Calculated properties

gas-phase reaction Al(CH3CH(CH3)O)(CH3)2 + cyclo[NHSiH2NHSiH2] → Al(cyclo[NSiH2NHSiH2])(CH3)2 + CH3CH(CH3)OH, second reactant: a molecular model of a silazane ring of two Si; surface modeled: silicon nitride / CCSD(T)//ωB97X-D3(BJ) (remark: not checked against measurements; a structure keeps a stray imaginary mode) / enthalpy of reaction at 298 K: 22.1 kJ mol⁻¹
Si(001)-(2×1)-H surface, neutral Ge atom on Si's site, 2.36 nm² simulation cell / RPBE//r²SCAN+rVV10 (remark: r2SCAN+rVV10 missed its lab check) / E(top layer) − E(layer 9): 0.07 eV / E_seg, 9th → 2nd layer (negative if favorable): -0.02 eV / E(layer 3, between dimer rows) − E(layer 9): -0.04 eV / segregation energy from the ninth to the third atomic layer (under a dimer row), negative if favourable: 0.03 eV / E_seg(9→4), inter-row site, negative = favourable: -0.04 eV / segregation energy from layer 9 to layer 4 (beneath a dimer row), negative if favorable: 0.04 eV